Computed values

Q: What does r2SCAN on HSE06 geometries give for a complex of substitutional fluorine on the oxygen site and substitutional titanium on the magnesium site in MgO (Fm$\bar{3}$m) (charge +1, spin 1, about C4v symmetry, nucleus: Ti with 5 O at 2.13 to 2.16 Å and 1 F at 2.24 Å, part of the defect and with the most spin) (remark: transition-metal guests' couplings missed their lab check; the orbital term is left out, and may be large; in a test radical the isotropic part was over 25% off the all-electron value)?
A: The ⁴⁷Ti anisotropic hyperfine coupling b (A∥ = a + 2b) is -7.21 MHz.

Q: What does PBEsol on HSE06 geometries give for F on O's site next to Ti on Hf's site in HfO2 (Pca21) (charge +2, spin 1/2, on the O site with 3 Hf at a mean 2.10 Å, about C1 symmetry, nucleus: Ti with 6 O at 1.88 to 2.10 Å and 1 F at 2.47 Å, part of the defect, 2.1 Å from the atom with the most spin) (remark: transition-metal guests' couplings missed their lab check; the electron may be partly the host's own; the orbital term is left out, and may be large)?
A: The ⁴⁷Ti anisotropic hyperfine coupling b (A∥ = a + 2b) is 0.17 MHz.

Q: What does PBEsol on HSE06 geometries give for a complex of substitutional chlorine on the carbon site and substitutional titanium on the silicon site in 4H-SiC (P6$_3$mc) (4H polytype, charge +1, spin 1, on the quasi-cubic site of C and the quasi-cubic site of Si, about Cs symmetry, nucleus: Ti with 4 C at 1.96 to 2.38 Å, 1 Cl at 2.41 Å and 1 Si at 2.63 Å, part of the defect and with the most spin) (remark: transition-metal guests' couplings missed their lab check; the ground state is unsure; the orbital term is left out, and may be large)?
A: The ⁴⁷Ti anisotropic hyperfine coupling b (A∥ = a + 2b) is 4.48 MHz.

Task: estimate the r2SCAN on HSE06 geometries result for substitutional platinum on the titanium site in rutile TiO$_2$ (charge -1, spin 1/2, about D2h symmetry, nucleus: Ti with 6 O at 1.88 to 1.99 Å, 3.58 Å from the atom with the most spin, mean of 4 alike) (remark: hardly checked against measurements for such a metal; the orbital term is left out, and may be large; in a test radical the isotropic part was over 25% off the all-electron value).
Answer: ⁴⁷Ti anisotropic hyperfine coupling b (A∥ = a + 2b) 1.64 MHz